{"compound": "CsCl-type SmZn", "method": "DFT (PBE)", "formation energy from the elements [eV/atom]": -0.3}
{"compound": "orthorhombic Lu₆Ni₂In", "space_group": "Immm, orthorhombic", "method": "r2SCAN meta-GGA", "formation energy from the elements [eV/atom]": -0.4}
{"compound": "monoclinic SrBeGeO₄", "space_group": "Cc, monoclinic", "method": "r2SCAN meta-GGA", "formation energy from the elements [eV/atom]": -2.6}
{"compound": "V4RuC3", "space_group": "R-3m", "method": "r2SCAN meta-GGA", "formation energy from the elements [eV/atom]": -0.5}
{"compound": "monoclinic Ni₅O₆", "space_group": "C2/m, monoclinic", "method": "r2SCAN meta-GGA", "formation energy from the elements [eV/atom]": -1.1}
{"compound": "monoclinic Ac₂NiH₆", "space_group": "P2₁/m, monoclinic", "method": "r2SCAN meta-GGA", "formation energy from the elements [eV/atom]": -0.6}
{"compound": "Ba2LuRuO6", "space_group": "Fm-3m", "method": "DFT (PBE)", "formation energy from the elements [eV/atom]": -2.5}
{"compound": "tetragonal NaLaTiO₄", "space_group": "I4mm, tetragonal", "method": "HSE06 hybrid DFT", "formation energy from the elements [eV/atom]": -3.1}
{"compound": "tetragonal iridium oxide", "space_group": "P4₂/mnm, tetragonal", "method": "DFT (PBE)", "formation energy from the elements [eV/atom]": -0.8, "expt.": "formation enthalpy -0.8616 eV/atom (tetragonal, 298 K)"}
{"compound": "NaPt4B4", "space_group": "I4/m", "method": "DFT (PBE)", "formation energy from the elements [eV/atom]": -0.2}
{"compound": "monoclinic Cs₂AcBr₅", "space_group": "C2/c, monoclinic", "method": "r2SCAN+rVV10", "formation energy from the elements [eV/atom]": -2.2}
{"compound": "hexagonal Sc₃NiAl₃Si₂", "space_group": "P6̄2m, hexagonal", "method": "r2SCAN meta-GGA", "formation energy from the elements [eV/atom]": -0.8}
{"compound": "α-bismuth triborate", "space_group": "C2, monoclinic", "method": "r2SCAN meta-GGA", "formation energy from the elements [eV/atom]": -2.3}
{"compound": "trigonal Ba₂CaAl₃Si₃", "space_group": "P3̄1m, trigonal", "method": "r2SCAN meta-GGA", "formation energy from the elements [eV/atom]": -0.4}
{"compound": "trigonal Hf₅Zr₄C", "space_group": "P3̄m1, trigonal", "method": "r2SCAN meta-GGA", "formation energy from the elements [eV/atom]": -0.2}
{"compound": "monoclinic Rb₂GeTe₂S", "space_group": "C2/m, monoclinic", "method": "HSEsol", "formation energy from the elements [eV/atom]": -0.8}
{"compound": "tetragonal Cs₃BaF₅", "space_group": "I4/mcm, tetragonal", "method": "r2SCAN meta-GGA", "formation energy from the elements [eV/atom]": -3.1}
{"compound": "CsSr2ReO6", "space_group": "P21/m", "method": "r2SCAN meta-GGA", "formation energy from the elements [eV/atom]": -2.5}
{"compound": "monoclinic Co₂V₃O₁₀", "space_group": "C2/m, monoclinic", "method": "r2SCAN meta-GGA", "formation energy from the elements [eV/atom]": -2.0}
{"compound": "cubic Cs₃AgF₄", "space_group": "Pm3̄m, cubic", "method": "r2SCAN meta-GGA", "formation energy from the elements [eV/atom]": -2.3}
{"compound": "rhombohedral Cd₃In₂S₆", "space_group": "R3, rhombohedral", "method": "HSEsol", "formation energy from the elements [eV/atom]": -0.7}
{"compound": "rhombohedral LiTa(BO₃)₂", "space_group": "R3̄, rhombohedral", "method": "HSE06 hybrid DFT", "formation energy from the elements [eV/atom]": -2.6}
{"compound": "rhombohedral Mn₂Be₁₂C₇", "space_group": "R3̄, rhombohedral", "method": "r2SCAN meta-GGA", "formation energy from the elements [eV/atom]": -0.1}
{"compound": "YAgTe2", "space_group": "R-3m", "method": "r2SCAN+rVV10", "formation energy from the elements [eV/atom]": -1.0}
{"compound": "cubic Rb₂Pd", "space_group": "Fm3̄m, cubic", "method": "DFT (PBE)", "formation energy from the elements [eV/atom]": 0.1}
{"compound": "triclinic Fe₇MoO₁₂", "space_group": "P1, triclinic", "method": "r2SCAN+U", "formation energy from the elements [eV/atom]": -1.7}
{"compound": "K2O", "space_group": "P-62m", "method": "r2SCAN meta-GGA", "formation energy from the elements [eV/atom]": -1.1, "expt.": "K2O (Fm-3m): formation enthalpy -361.5 kJ/mol (298 K)"}
{"compound": "rhombohedral Mn₇MoO₁₂", "space_group": "R3m, rhombohedral", "method": "r2SCAN meta-GGA", "formation energy from the elements [eV/atom]": -1.9}
{"compound": "hexagonal ZrTa₃N₃", "space_group": "P6₃mc, hexagonal", "method": "r2SCAN meta-GGA", "formation energy from the elements [eV/atom]": -1.3}
{"compound": "orthorhombic KTaTeO₆", "space_group": "Imma, orthorhombic", "method": "r2SCANh", "formation energy from the elements [eV/atom]": -2.1}
{"compound": "rhombohedral Fe₆Co₇", "space_group": "R3̄m, rhombohedral", "method": "DFT (PBE)", "formation energy from the elements [eV/atom]": 0.1}
{"compound": "orthorhombic Rb₂CoS₂", "space_group": "Ibam, orthorhombic", "method": "r2SCAN+rVV10", "formation energy from the elements [eV/atom]": -1.0}